Calculated properties

At the N12-SX level, the (010) surface plane of ordered In0.25Al0.75P0.5As0.5 (Cm, #8) (6.0 Å thick) shows a CBM depth below vacuum of 4.73 eV.
According to DFT (PBEsol), O-site S (site 1 of 4) in ordered Ba0.5Ca0.5SnO3 (Pmn21, #31) (sublattice concentration 1/24) has a lattice parameter a of 8.276 Å, a b-axis length of 5.770 Å, a unit cell dimension c of 5.751 Å, an average distance from the dopant site to its 2 nearest neighbors of 2.364 Å and a volume change per atom of 3.200 %.
According to DFT (PBEsol), a neutral missing Te atom (site 1 of 6) in ordered W0.25Mo0.75S0.5Te1.5 (Cm, #8) (periodic cell with 24 atoms) (remark: doubtful) has a net spin magnetisation per cell of 0.000 μ_B and a max. atomic spin moment m_s of 0.000 μ_B.
According to SevenNet-l3i5+D3(BJ) (machine-learned potential), the (100) surface of BaCdBiF (P4/nmm) (6.9 Å film) has an E_surf of 0.52 J/m^2.